DFT results

gaseous MnCl(CO)4⁺, sextet, cation of: tetracarbonylchloromanganese; ωB97X-D3(BJ); maximum C–Mn–Cl valence angle 116 °